First-principles data

## GaN (gallium mononitride), Ge-Mn pair (Ge<sub>Ga</sub>–Mn<sub>Ga</sub>), charge +1, spin 2, about C1 symmetry, nucleus: Ga with 4 N at 1.94 to 1.97 Å, 3.18 Å from the atom with the most spin
hybrid DFT (HSE06) results
remark: the isotropic part lacks core polarization
isotropic hyperfine parameter a(⁶⁹Ga): 17.7 MHz
b(⁶⁹Ga) (axial hf term, A∥ = a + 2b): 1.25 MHz

## monoclinic gallium sesquioxide, Ti-on-Ga substitution, charge 0, spin 1/2, on the Ga site with 6 O at a mean 2.00 Å, about Cs symmetry, nucleus: Ga with 6 O at 1.93 to 2.07 Å, 3.07 Å from the atom with the most spin, mean of 2 alike
DD-PBE0 on HSE06 geometries results
remark: the isotropic part lacks core polarization
isotropic hyperfine parameter a(⁶⁹Ga): 120 MHz
b(⁶⁹Ga) (axial hf term, A∥ = a + 2b): 1.34 MHz